Within DFT (PBEsol), the (10-10) facet of UIrAl (P-62m) (thickness t = 11.8 Å) is found to have a mean distance to the nearest neighbour of 2.650 Å, a distance between the film's outermost nuclei of 10.52 Å and a shortest distance between two atoms of 2.531 Å.

Ir substituting for Rh in Rh (Fm-3m) (1 in 27) was studied in DFT (r2SCAN), where its density of states within about 0.4 eV of the Fermi level equals 1.343 states/eV per atom.

LaBiO2Te (I4mm) was studied in MACE-MPA-0 (machine-learned potential), where its volume equals 21.6 Å³/atom.

Cd substituting for Zn in Sc4AuZnGa2 (R-3m) (1 in 4) was studied in hybrid DFT (HSE06), where its density of states within about 0.4 eV of the Fermi level equals 0.446 states/eV per atom.

Within DFT (r2SCAN), Mo3N2 (R-3m) is found to have a volume of 11.2 Å³/atom.

Within PBE0-1/3, Sn replacing Bi (site 2 of 3) in AgBi3O4Br2 (Amm2) (1 out of 9) is found to have a theoretical widest gap near the Fermi level of 2.793 eV, a theoretical gap between filled and empty levels of 2.793 eV, a net spin moment of the cell of 1 μB and a largest spin moment on one atom of 0.416 μB.

Within DFT (r2SCAN), Ag replacing Pt in PtPdGe4 (R-3m) (1 out of 4) is found to have a substitution energy of 2.14 eV.

Within DFT (r2SCAN), a slab model of the (10-10) surface of Na3Ba3As2Bi (~7 Å thick, indexed on the ordered crystal's axes, outermost Ba replaced by Ca) is found to have an electron affinity of 2.55 eV.

Within hybrid DFT (HSE06), the (11-20) surface of MgPbSe2 (R3m) (8.0 Å film) is found to have a surface energy of 0.27 J/m2.

Within PET-OMat-S (machine-learned potential), a neutral Al vacancy (next to 9 Al and 2 Mn) in MnFeAl12 (Amm2) (28-atom cell, from the pure elements) is found to have a defect formation energy of 1.59 eV.

Within HISS+SOC, the (110) facet of Ba2CaSeO6 (Fm-3m) (thickness t = 11.5 Å) (remark: doubtful: it includes the strain energy of another functional's geometry) is found to have a surface energy of 1.33 J/m2.

Within HISS+SOC, the (010) facet of ordered Hg0.75Zn0.25S (Cm) (thickness t = 10.1 Å) is found to have a theoretical smallest direct gap of 2.088 eV.

A neutral Ca monovacancy in Ca2RhNiGe2 (P-4m2) (24-atom supercell, referenced to the pure elements) was studied in r²SCAN+rVV10, where its defect formation energy equals 2.36 eV.

Within hybrid DFT (HSE06), the (001) facet of CrIr2 (Cmcm) (thickness t = 10.6 Å) is found to have a density of states within about 0.2 eV of the Fermi level of 0.780 states/eV per atom.

AuInSn (F-43m) was studied in PET-OMat-S (machine-learned potential), where its shear modulus (Hill average) equals 14.88 GPa, its Young's modulus (Hill average) equals 40.67 GPa, its elastic constant C11 equals 70.55 GPa, its elastic constant C12 equals 40.85 GPa, its elastic constant C44 equals 14.90 GPa and its Poisson's ratio (Hill average) equals 0.366.

Within DFT (r2SCAN), Al replacing B in LaIr4B4 (P42/n) (1 out of 16) is found to have a lattice constant a of 7.747 Å, a lattice constant c of 4.020 Å, a mean distance from the doped site to its 5 nearest neighbours of 2.338 Å and a change in volume per atom of 2.284 %.

Within MACE-MPA-0 (machine-learned potential), Zr3ZnIn2 (P4/mmm) is found to have an elastic constant C44 of 73.17 GPa, a Poisson's ratio (Hill average) of 0.298, a longitudinal speed of sound in a polycrystal of 4.551 km/s, a transverse speed of sound in a polycrystal of 2.441 km/s and an elastic Debye temperature of 294.2 K.

MnPt4Zn3 (Pmmm) was studied in DFT (r2SCAN), where its bulk modulus equals 192 GPa.

Y2OsNiSi3Ge (Pm) was studied in DFT (r2SCAN), where its density of states within about 0.4 eV of the Fermi level equals 0.433 states/eV per atom and its energy of mixing from Y2OsNiGe4 and Y2OsNiSi4 in the Amm2 structure equals -31.71 meV/atom.

The (10-11) facet of IrCo (P-3m1) (thickness t = 6.6 Å) was studied in HISS, where its work function equals 4.50 eV.

Within DFT (PBEsol), Ga replacing Sn (site 1 of 3) in ordered Sn0.3Ge0.1Si0.6 (Cm) (1 out of 9) is found to have a substitution energy of -0.02 eV.

Within rVV10, As replacing Bi (next to 2 S and 4 Te) in Bi2Sb4STe8 (P1) (1 out of 4) is found to have a theoretical gap between filled and empty levels of 0.125 eV.

Within optB88-vdW, a neutral Se vacancy (site 1 of 4) in Sc2GeSe4 (R3m) (28-atom cell, from the pure elements) (remark: doubtful: it includes the strain energy of another functional's geometry) is found to have a defect formation energy of 2.26 eV.

BaSrLaTaO6 (Cm) was studied in DFT (r2SCAN), where its energy of formation equals -3.41 eV/atom.

Within r²SCAN+D4, In2Al5GaTe2Se2S4 (Cm) (remark: doubtful: it includes the strain energy of another functional's geometry) is found to have an energy of formation of -0.72 eV/atom.

The (110) surface of γ-CuI (F-43m) (6.3 Å film) was studied in DFT (PBEsol), where its surface energy equals 0.12 J/m2.

Within DFT (PBEsol), LaYMg5Cd (P4/mmm) is found to have a transverse speed of sound in a polycrystal of 2.623 km/s and an elastic Debye temperature of 300.0 K.

The neutral Li self-interstitial in Li2PdBr6 (P-31m) (calculated in a cell of 27 atoms) was studied in HSE06+D3(BJ), where its theoretical widest gap near the Fermi level equals 1.232 eV, its theoretical gap between filled and empty levels equals 0.000 eV, its net spin moment of the cell equals 1 μB and its largest spin moment on one atom equals 0.206 μB.

Within HSE12s+SOC, a 2D form of ordered In0.875Ga0.125Se (Cm) (2 ML) is found to have a theoretical band gap of 1.85 eV.

Within DFT (PBEsol), Ru replacing Sc in wolframite-type scandium orthotantalate (P2/c) (1 out of 4) is found to have a substitution energy of 8.02 eV.

A 2D form of ScOCl (scandium oxide chloride) (Pmmn) (1L) was studied in DFT (LDA), where its electron affinity equals 4.37 eV.

Within DFT (PBEsol), the (001) facet of ScIrGa (Pnma) (thickness t = 15.0 Å) is found to have a surface energy of 2.06 J/m2.